When the aqueous cleavage of the Si-O bond of SiF2-O in the ring SiF2O(SiH2O)3 (a cluster model of SiO2) by F⁻ (3 further explicit waters, etchant at 1 mol/L, associative path) is calculated with PBE0-D3(BJ)/SMD//B3LYP-D4 (remark: this method missed its lab check), the ΔG of the reactant complex vs. separated reactants (25 °C) is 27.7 kJ mol⁻¹, the G(first intermediate, adduct) − G(separated reactants) at 25 °C is -6.5 kJ mol⁻¹, the ΔG$_{TS2}$ relative to the free reactants (Si-O bond forming, T = 25 °C) is 16.3 kJ mol⁻¹, the free energy of intermediate 2 (an adduct) with respect to the isolated reactants at 25 °C is 9.8 kJ mol⁻¹, the Gibbs energy ΔG of transition state 3 (involving 3 hydrogen transfers) at 25 °C referenced to the reactants at infinite separation is 41.8 kJ mol⁻¹ and the relative Gibbs energy of intermediate 3 (adduct, 25 °C, separated reactants = 0) is 30.7 kJ mol⁻¹.

We ran r2SCAN on an O atom (bonded to 1 In, 1 Ga and 1 Zn; 3.06 Å from the defect) at an O vacancy holding one H (charge -1; as H on metal; the missing O was bonded to 3 In and 1 Ga; nearest metals In at 1.6 Å, In at 1.8 Å, In at 2.2 Å, Zn at 3.5 Å and Ga at 3.6 Å) in InGaZnO$_{4}$ (amorphous) (remark: not checked against measurements; a learned potential made the glass; metals trap two of the electrons, and in HSE06 such forms are almost never as stable as charge +1; without the cell's charged background, about 0.2 eV higher per unit of positive charge; with the core hole its sign may differ) and found that its initial-state O 1s binding energy relative to the average for oxygen in the defect-free film is -0.04 eV and its initial-state O 1s core-level binding energy shift relative to the same atom in the defect-free structure is 0.15 eV.